DFT results

- cubic ordered Ge0.625Si0.375 (space group P-43m): SOGGA lowest q = 0 optical phonon frequency ν_opt (minus sign if imaginary) 76.65 cm^-1
- tetragonal Cd4SnSe5 (space group I4/mmm): PET-MAD-S 1.6 (machine-learned potential) lowest q = 0 optical phonon frequency ν_opt (minus sign if imaginary) 32.56 cm^-1
- orthorhombic W2AuPd3 (space group Pmm2): CHGNet 0.3.0 (machine-learned potential) lowest q = 0 optical phonon frequency ν_opt (minus sign if imaginary) 36.32 cm^-1
- Hf3Al2B4 (space group R32), -0.8% uniaxial strain along [1-100]: DFT (r2SCAN) lowest q = 0 optical phonon frequency ν_opt (minus sign if imaginary) 114.8 cm^-1
- tetragonal BeLi2Br4 (space group I-42m): DFT (r2SCAN) lowest q = 0 optical phonon frequency ν_opt (minus sign if imaginary) 47.63 cm^-1, one-third of the trace of the high-frequency dielectric tensor 2.758, static refractive index n(0) averaged over directions 1.661, Δn (ne − no) 0.009
- tetragonal MgNb2Ni3 (space group P4/mmm): DFT (PBEsol) lowest q = 0 optical phonon frequency ν_opt (minus sign if imaginary) 96.79 cm^-1
- tetragonal HfTiMoPt (space group P4mm): DFT (PBEsol) lowest q = 0 optical phonon frequency ν_opt (minus sign if imaginary) 105.1 cm^-1
- tetragonal calcium carbide (space group P42/mnm): vdW-DF3-opt1 lowest q = 0 optical phonon frequency ν_opt (minus sign if imaginary) -89.11 cm^-1
- AuBO2 (space group C2/m), on the lattice of AgBO2: MACE-MPA-0 (machine-learned potential) lowest q = 0 optical phonon frequency ν_opt (minus sign if imaginary) 67.54 cm^-1
- tetragonal Cu2AlBSe4 (space group I-4): DFT (PBEsol) lowest q = 0 optical phonon frequency ν_opt (minus sign if imaginary) 65.66 cm^-1, one-third of the trace of the high-frequency dielectric tensor 9.118, orientation-averaged phonon thermal conductivity at 300 K 5.461 W/m-K, κL perpendicular to c at 300 K 5.329 W/m-K, phonon thermal conductivity along the c-axis at 300 K 5.723 W/m-K, orientation-averaged phonon thermal conductivity at 300 K for isotopically pure material 5.559 W/m-K
- tetragonal yttrium dicarbide (space group I4/mmm), +2% (001) biaxial strain, out-of-plane dimension fixed: hybrid DFT (HSE06) lowest q = 0 optical phonon frequency ν_opt (minus sign if imaginary) 298.5 cm^-1
- monoclinic PbSi3C3Sn (space group Pm), +2% isotropic strain within the (001) plane: DFT (PBEsol) lowest q = 0 optical phonon frequency ν_opt (minus sign if imaginary) 67.10 cm^-1
- monoclinic ordered Cs0.5K0.5BeBr3 (space group Cm): DFT (PBEsol) lowest q = 0 optical phonon frequency ν_opt (minus sign if imaginary) 10.36 cm^-1, one-third of the trace of the high-frequency dielectric tensor 2.980, static refractive index n(0) averaged over directions 1.726
- trigonal Cd6S5Se (space group P3m1): DFT (PBEsol) lowest q = 0 optical phonon frequency ν_opt (minus sign if imaginary) 23.75 cm^-1
- hexagonal ordered InGa0.5Al0.5O3 (space group P-6m2), 20 GPa: DFT (PBEsol) lowest q = 0 optical phonon frequency ν_opt (minus sign if imaginary) 91.33 cm^-1
- tetragonal ZrTiPd (space group P4/nmm): HSE03 lowest q = 0 optical phonon frequency ν_opt (minus sign if imaginary) 81.16 cm^-1
- Zn5S4Te (space group P3m1), -3% uniaxial strain along [1-100], other dimensions held: hybrid DFT (HSE06) lowest q = 0 optical phonon frequency ν_opt (minus sign if imaginary) 22.60 cm^-1
- monoclinic BaPdS2O6 (space group C2/c): DFT (r2SCAN) lowest q = 0 optical phonon frequency ν_opt (minus sign if imaginary) 26.47 cm^-1, one-third of the trace of the high-frequency dielectric tensor 3.342, static refractive index n(0) averaged over directions 1.828
- BaPbI (space group R-3m), +3% uniaxial strain along [11-20], other dimensions held: MACE-MPA-0+D3(BJ) (machine-learned potential) lowest q = 0 optical phonon frequency ν_opt (minus sign if imaginary) 32.72 cm^-1
- monoclinic ordered CaZr0.5Ti0.5O3 (space group C2/m): rigid-ion Morse (force field) lowest q = 0 optical phonon frequency ν_opt (minus sign if imaginary) 102.3 cm^-1
- Ir2ZnAl (space group P4/mmm): DFT (PBEsol) lowest q = 0 optical phonon frequency ν_opt (minus sign if imaginary) 111.4 cm^-1
- monoclinic V5Pt (space group C2/m), lattice fixed to that of Ta5Pt: PET-MAD-S 1.6 (machine-learned potential) lowest q = 0 optical phonon frequency ν_opt (minus sign if imaginary) -25.91 cm^-1
- ZnGeO3 (space group Amm2), +2.4% uniaxial strain along [010], other dimensions held: DFT (PBEsol) lowest q = 0 optical phonon frequency ν_opt (minus sign if imaginary) 86.01 cm^-1, one-third of the trace of the high-frequency dielectric tensor 3.458, static refractive index n(0) averaged over directions 1.859
- orthorhombic molybdenum diphosphide (space group Cmc21), +2% (100) biaxial strain, out-of-plane dimension fixed: DFT (r2SCAN) lowest q = 0 optical phonon frequency ν_opt (minus sign if imaginary) 203.7 cm^-1
- hexagonal molybdenum mononitride (space group P63/mmc), +2.4% (11-20) biaxial strain, out-of-plane dimension fixed: SevenNet-0 (machine-learned potential) lowest q = 0 optical phonon frequency ν_opt (minus sign if imaginary) 70.59 cm^-1
- Co2Ni3Ag (space group P4/mmm), +1.5% biaxial strain in the (001) plane, other dimensions held: SevenNet-0 (machine-learned potential) lowest q = 0 optical phonon frequency ν_opt (minus sign if imaginary) 66.77 cm^-1
- Sr2ZnO2Br2 (space group C2/m), on the lattice of Sr2ZnO2I2: r2SCAN+D3(BJ)-ATM lowest q = 0 optical phonon frequency ν_opt (minus sign if imaginary) 31.02 cm^-1, one-third of the trace of the high-frequency dielectric tensor 3.308, static refractive index n(0) averaged over directions 1.819
- tetragonal Mg2Rh4GaSi (space group P4/mmm): DFT (PBEsol) lowest q = 0 optical phonon frequency ν_opt (minus sign if imaginary) 131.7 cm^-1, basal-plane resistivity due to electron-phonon scattering at 300 K 4.029 μΩ cm, e-ph resistivity at 300 K (I ∥ c) 4.185 μΩ cm, dimensionless electron–phonon coupling λel-ph 0.067, mean free path le of conduction electrons at 300 K 52.00 nm
- GdAsO4 (space group I41/amd), +2.25% shear strain between [110] and [001]: DFT (r2SCAN) lowest q = 0 optical phonon frequency ν_opt (minus sign if imaginary) 88.06 cm^-1
- tetragonal ordered Ba0.75Ca0.25Se (space group P4/mmm), under uniaxial strain of -4.5% in the [110] direction: r2SCAN+D3(BJ)-ATM lowest q = 0 optical phonon frequency ν_opt (minus sign if imaginary) 37.54 cm^-1, one-third of the trace of the high-frequency dielectric tensor 4.965, static refractive index n(0) averaged over directions 2.228
- Co2FeAl (space group Fm-3m): DFT (PBEsol) lowest q = 0 optical phonon frequency ν_opt (minus sign if imaginary) 248.8 cm^-1
- tetragonal K2LiScI2Br4 (space group I4/m), -1.5% isotropic strain within the (110) plane: DFT (r2SCAN) lowest q = 0 optical phonon frequency ν_opt (minus sign if imaginary) 14.21 cm^-1, one-third of the trace of the high-frequency dielectric tensor 3.508, static refractive index n(0) averaged over directions 1.873